GGA-PBEsol predicts that randomly distributed substitutional S on Al sites in AlNi (space group Pm-3m) (2.8 defects per 100 lattice sites, i.e. 6% of the Al sublattice) has a minimum S–S nearest-neighbor distance of 3.04 Å, a smallest separation between any sulfur atom and its nearest aluminum neighbour of 2.63 Å, a smallest separation between any sulfur atom and its nearest nickel neighbour of 2.20 Å, a minimum Al–Al nearest-neighbor distance of 2.77 Å, a smallest separation between any aluminum atom and its nearest nickel neighbour of 2.42 Å and a minimum Ni–Ni nearest-neighbor distance of 2.75 Å.